Computed values

1. CdHgZnTe3 (P3m1, No. 156), substitutional indium impurity at the zinc site (In_Zn) (site 2 of 2), 1 out of 8: r2SCAN+D4 (remark: doubtful) ΔE_sub 0.75 eV
2. In7AlAs8 (I-4m2), Cd substituting for In (site 2 of 2), 1 in 14: DFT-r2SCAN (remark: doubtful) ΔE_sub 1.00 eV